transition-state theory on HSE06-D3(BJ)//r2SCAN+rVV10 run on non-crystalline SiO2 with 4.1 surface OH groups per square nanometer, hydridodimethylaluminium adsorbed on a full inhibitor layer of (dimethylamino)trimethylsilane (bound by SiMe3(NMe2) + H* → SiC3H9* + C2H7N; 2.8 per nm²), in-plane cell area 1.45 nm², pressure of the gas 10 Pa (remark: not checked against measurements; one patch of a glass that a learned potential made; the slab has a lower form; with estimated vibrations) finished: log10 of the equilibrium fractional coverage by the intact molecule, ignoring reactions (250 °C) = -8.7
transition-state theory on optB88-vdW//r2SCAN+rVV10 run on bare Cu(111), tetraisopropoxohafnium adsorbed on a full inhibitor layer of acetic acid (bound by AcOH → C2H3O2* + ½ H2; 6.7 per nm²), less one molecule per cell,, 1.48 nm² cell, gas at 10 Pa (remark: not checked against measurements; with estimated vibrations) finished: log10 of the equilibrium fractional coverage by the intact molecule, ignoring reactions (250 °C) = -6.0
transition-state theory on rev-vdW-DF2//r2SCAN+rVV10 run on bare TiN(100), Mo(CO)6 adsorbed on a full inhibitor layer of methanethiol (bound by MeSH → CH3S* + ½ H2; 6.2 per nm²), 1.78 nm² cell, gas at 10 Pa (remark: not checked against measurements; with estimated vibrations) finished: log10 of the equilibrium fractional coverage by the intact molecule, ignoring reactions (250 °C) = -10.2
transition-state theory on HSE06-D3(BJ)//r2SCAN+rVV10 run on amorphous HfO2 with a surface F density of 6.7 nm⁻², tricarbonyl(trimethylenemethane)ruthenium adsorbed on a full inhibitor layer of butanethiol (bound by BuSH + F* → C4H9S* + HF; 4.2 per nm²), in-plane cell area 1.19 nm², pressure of the gas 10 Pa (remark: not checked against measurements; one patch of a glass that a learned potential made; the slab has a lower form; with estimated vibrations) finished: log10 of the equilibrium fractional coverage by the intact molecule, ignoring reactions (250 °C) = -7.9
transition-state theory on optB88-vdW//r2SCAN+rVV10 run on W(110) (clean surface), ZrCl4 adsorbed on a full inhibitor layer of butanethiol (bound by BuSH → C4H9S* + ½ H2; 6.1 per nm²), in-plane cell area 1.48 nm², pressure of the gas 10 Pa (remark: not checked against measurements; with estimated vibrations) finished: log10 of the equilibrium fractional coverage by the intact molecule, ignoring reactions (250 °C) = -8.4
transition-state theory on rev-vdW-DF2//r2SCAN+rVV10 run on Ru(0001) (clean surface), bis(acetylacetonato)dicarbonylruthenium adsorbed on a full inhibitor layer of acetic acid (bound by AcOH → C2H3O2* + ½ H2; 7.6 per nm²), in-plane cell area 1.57 nm², pressure of the gas 10 Pa (remark: not checked against measurements; with estimated vibrations) finished: log10 of the equilibrium fractional coverage by the intact molecule, ignoring reactions (250 °C) = -11.6